When SrO3 [Aea2] is calculated with GGA-PBEsol, the CBM effective mass is 1.23 m_0.

We ran HSE06 hybrid DFT on W3Mo3Ni2 [P4mm] and found that its electronic DOS in a window of about ±0.4 eV centered on the Fermi energy is 0.656 states/eV per atom.

When Sr4PbO5 [I4] is calculated with HSE06 hybrid DFT, the computed width of the largest electronic gap close to EF is 3.747 eV and the computed HOMO-LUMO energy gap ΔEHL is 3.747 eV.

We ran r2SCAN meta-GGA on Rh4Co [C2/m] and found that its E_form is 0.03 eV per atom.

When Sb substituting for Ta in L12 TaRh3 [Pm-3m] (1 in 8) is calculated with MACE-MPA-0 (machine-learned potential), the energy of substitution is 1.42 eV.

We ran GGA-PBEsol on a Na2HgF4(010) slab [C2/m] (6.8 Å thin film) and found that its γ_surf is 0.38 J m⁻².

When Pt-site Nb (Nb_Pt) in TiSnPt2Se8 [P-1] (substitution level 1/4) is calculated with PET-OMAD-S (machine-learned potential) (remark: doubtful: it includes the strain energy of another functional's geometry), the energy of substitution is -0.43 eV.

We ran r2SCAN+rVV10 on a neutral Te-on-S antisite (site 2 of 4) in Pb6S4SeTe [Cm] (36-atom cell, from the pure elements) and found that its defect formation enthalpy ΔHf is 0.65 eV.